DFT results

Q: What does PET-OMAD-S (machine-learned potential) give for ordered Hf₀.₅Ti₀.₅SnS₂.₅Se₁.₅ (space group Pm) (remark: doubtful: it includes the strain energy of another functional's geometry)?
A: The formation energy per atom is -0.84 eV per atom.

Task: estimate the MACE-MPA-0 (machine-learned potential) result for ordered Sr₀.₅Ca₀.₅RuO₃ (space group I4̄2m).
Answer: formation energy per atom -1.92 eV per atom

Task: estimate the SevenNet-0 (machine-learned potential) result for ordered Ba₀.₅Sr₀.₅ZrO₃ (space group Pmm2).
Answer: formation energy per atom -3.25 eV per atom

Task: estimate the DFT-PBEsol result for Zn₈SeS₆O (space group F4̄3m).
Answer: formation energy per atom -0.83 eV per atom